With r²SCAN, we obtain for orthorhombic CsPbBr3 in Pnma (-1.5% biaxial strain in the (010) plane, other dimensions held) an electron effective mass of 0.71 electron masses.
Calculations on Ta11Cr in Cmmm with r²SCAN yield a volume of 17.6 Å³ per atom.
With PBEsol, we obtain for LaNaSeSO8 in P3m1 a volume of 15.2 Å³ per atom.
Calculations on BaSnF6 in Fm-3m ((111) biaxial strain, ε = -0.8%) with HSE06 yield a lattice constant a of 9.109 Å, a density of 3.253 g/cm³, a mean distance to the nearest neighbour of 2.050 Å, a shortest distance from Sn to its first shell of neighbours of 1.974 Å, a longest distance from Sn to its first shell of neighbours of 1.974 Å and a strain normal to the (111) plane of 1.247 %.
Calculations on ordered Al0.25In0.5Ga0.25P0.75Sb0.25 in Pm ((001) plane strained biaxially by +1.6%, remaining dimensions unchanged) with B3LYP yield a theoretical smallest direct gap of 1.391 eV.
With AM05, we obtain for NaAgI6 in P-1 (remark: doubtful: it relaxed to a cell whose proportions differ from the given one's by over 8%) a theoretical smallest direct gap of 0.365 eV.
With WC, we obtain for Fe2Pd in P-3m1 a magnetic moment of 1.98 μB per atom.
With PBEsol, we obtain for HfZr4C4P in I4/mmm a volume of 13.7 Å³ per atom.